Simulation summary

r2SCAN+U predicts that UTiF7 (space group P2_1, no. 4) has a conduction-band density-of-states effective mass of 24 mₑ, an effective density of states in the conduction band at 300 K of 2.9e+21 cm^-3, an energy of the next same-spin conduction band above the lowest conduction band of 0.00 eV, a separation between the spin-up and spin-down conduction band minima of 0.90 eV, a mh of 11 mₑ and a hole DOS effective mass of 11 mₑ. HSE06 gives MgMn2(PO4)2 (space group C2/c, no. 15) a maximum absolute local magnetic moment on Mn (atomic-sphere integration) of 4.22 μB. r2SCAN gives AuZn3Ga (space group P2_1, no. 4) a reflectivity at 450 nm of 77 %, a reflectivity at 550 nm of 75 %, a reflectivity at 633 nm of 74 % and a reflectivity at 650 nm of 74 %. HSE06 predicts that Th2O(AsO3)(AsO4) (space group Cm) has a calculated electronic band gap of 4.71 eV. r2SCAN predicts that Ca5Ga5Sn (space group P-6m2) has a cell volume per atom of 24.1 A^3/atom. r2SCAN gives Lu2OsPd (space group P4/mmm, no. 123) a Lu 5d projected DOS at the Fermi level (states/eV per Lu atom) of 0.21, a Lu 4f projected DOS at the Fermi level (states/eV per Lu atom) of 0.002, an Os 5d projected DOS at the Fermi level (states/eV per Os atom) of 0.22 and a Pd 4d projected DOS at the Fermi level (states/eV per Pd atom) of 0.11. r2SCAN predicts that ZrNbMn2 (space group P4/mmm, no. 123) has an imaginary dielectric function ε2 (interband only) at 0.5 eV of 45, an imaginary dielectric function ε2 (interband only) at 0.75 eV of 36, an imaginary dielectric function ε2 (interband only) at 1 eV of 26, an imaginary dielectric function ε2 (interband only) at 1.25 eV of 23, an imaginary dielectric function ε2 (interband only) at 1.5 eV of 23 and an imaginary dielectric function ε2 (interband only) at 2 eV of 19. r2SCAN+rVV10 predicts that Hg2GaCl (space group P2_1/m, no. 11) has an ε′(633 nm) of 12 and an imaginary part of the dielectric function at 633 nm of 12. r2SCAN+SOC predicts that RbCaNbS4 (space group P21/m) has a VB spin splitting of 0.00 meV, a valence-band spin-splitting constant of 0.00 eV Å, an energy separation of the spin-split conduction bands of 0.00 meV and a CB spin-splitting coefficient α of 0.00 eV Å. r2SCAN+rVV10 gives Hg2InBi5 (space group Cm, no. 8) a cell volume per atom of 30.1 A^3/atom. r2SCAN+U shifted to the HSE06 gap gives TaWO5 (space group C2/c, no. 15) a refractive index for 589 nm light polarised parallel to the c-axis of 2.38, a real part of the refractive index for E ∥ b at 589 nm of 2.52 and a refractive index at 589 nm normal to the bc plane of 2.94. r2SCAN gives K2AgAuH6 (space group I4/mmm, no. 139) a number of 1s electrons per hydrogen atom in filled states of 1.3 and an occupied H 1s band centre relative to the VBM of -3.92 eV.